Computed values

Q: What does r2SCAN+rVV10 give for monoclinic BaGdCl5 in C2/c, #15?
A: The compression modulus is 45 GPa.

Task: estimate the r2SCAN result for Cr3Ir7 in Amm2.
Answer: density 18.27 g/cm3, formation energy with respect to competing phases 67 meV per atom, E_coh per atom 6.22 eV/atom and DOS at the Fermi level 0.61 per eV per atom

Q: What does r2SCAN+rVV10 give for tetragonal LiTaTeO6 in P-421m, #113?
A: The modulus of rigidity is 65 GPa and the Young's modulus of elasticity is 162 GPa.

Q: What does r2SCAN give for a monoclinic PuSb3(0 0 1) slab in C2/m, #12?
A: The γ_surf is 0.32 J m-2.